Crystal  Symmetry  Method  Volume [Å3/atom]
Y10ZnIn  #139  r²SCAN  30.7
Ni3Se5O  R3  rVV10  17.6